DFT results

* a-InGaZnO4 cooled at a rate of 270 × 10¹² K/s, O atom (bonded to 1 In and 3 Zn at 1.92 to 2.12 Å), defect-free, quenched sample 3: r2SCAN meta-GGA (remark: such values missed their lab check; a learned potential made the glass) ¹⁷O quadrupolar coupling constant C_Q 2.44 MHz, EFG tensor asymmetry 0.82